Within PBEsol+SOC, the (101) surface of UNiSb2 (P4/nmm) (7.7 Å film) is found to have a surface energy of 1.16 J m-2. Within DFT (r2SCAN), a (110) slab of O4PbZr (I4_1md) (7.4 Å film) is found to have a surface energy of 1.16 J m-2. Within hybrid DFT (HSE06), a (010) slab of Bi2FeHfO6 (P2_1/c) (12.0 Å film) is found to have a surface energy of 0.69 J m-2. A (010) slab of B4RuU (Cmmm) (9.3 Å film) was studied in hybrid DFT (HSE06) (remark: doubtful: it includes the strain energy of another functional's geometry), where its surface energy equals 3.05 J m-2. Within r²SCAN+SOC, the (010) surface of TaW2Mo (Immm) (6.7 Å film) is found to have a surface energy of 3.40 J m-2. Within HISS, a (010) slab of rubidium trichlorostannate (RbSnCl3) (Amm2) (19.0 Å film) (remark: doubtful: it includes the strain energy of another functional's geometry) is found to have a surface energy of -0.10 J m-2. The (101) surface of ZrNb2N (P4/nmm) (9.4 Å film) was studied in MS-B86bl (remark: doubtful: it includes the strain energy of another functional's geometry), where its surface energy equals 2.40 J m-2. A (11-20) slab of CaGe2LaPd4 (P-6m2) (10.9 Å film) was studied in vdW-DF3-opt1 (remark: doubtful: it includes the strain energy of another functional's geometry), where its surface energy equals 1.23 J m-2.